La-doped anatase TiO2 with 2 La on the Ti sublattice and 2 H at interstitial sites per 8 f.u. (stress-free P-1 cell, most stable atomic arrangement found) was studied in PBEsol (remark: not checked against measurements; the anatase cell is partly reconstructed), where its ω_min of the optical phonons at Γ (26-atom cell, nonanalytic term excluded) equals 59 cm^-1 and its highest Γ-point optical phonon frequency (26-atom cell, without LO-TO splitting) equals 3469 cm^-1.